Calculated properties

Crystal; Symmetry; Case; measured; Method; Remark; Result
rhombohedral InAl4P3As2; R3m; at 3 GPa; -; PBEsol; -; "lowest optical phonon at the zone centre (negative if imaginary) 44.01 cm⁻¹; mean electronic relative permittivity 9.133; long-wavelength refractive index (mean over directions) 3.022; birefringence (extraordinary less ordinary index) 0.022"
stannite-type Cu2FeGeSe4; -; -; -; PBEsol; -; "density of states within about 0.4 eV of the Fermi level 0.400 states/eV per atom; highest zone-centre vibration of the computed cell 268.6 cm⁻¹; largest spin moment on one atom 2.990 μB"
tetragonal LaLuNb2S8; I-4; -; -; HSE06; doubtful: it includes the strain energy of another functional's geometry; energy of mixing from LaNbS4 and LuNbS4 in the I41/a structure 9.196 meV/atom
Mg5CdPt4Au2; I4/mmm; at 10 GPa; -; MACE-MPA-0 (machine-learned potential); -; volume 15.6 Å³ per atom
orthorhombic SrCaMg4Si2Sn2; Amm2; -; -; PBEsol; -; bulk modulus 48 GPa
Mg2Ag6B; Fm-3m; -; -; PET-MAD-S 1.6 (machine-learned potential); -; lowest optical phonon at the zone centre (negative if imaginary) 52.88 cm⁻¹
A15 Mo3Ge; -; -; -; PET-OMAD-S (machine-learned potential); -; "shear modulus (Hill average) 121.6 GPa; Young's modulus (Hill average) 310.9 GPa; elastic constant C11 451.5 GPa; elastic constant C12 124.6 GPa; elastic constant C44 99.62 GPa; Poisson's ratio (Hill average) 0.278"
L12 MnNi3; Pm-3m; +1.6% biaxial strain parallel to (001), zero out-of-plane strain; unstrained MnNi3 (Cu3Au(L1_2) type, ordered, Pm-3m): saturation moment per atom 1.1 μB (extrapolated to 0 K, highest reported value); HSE12s; -; net magnetic moment 1.77 μB per atom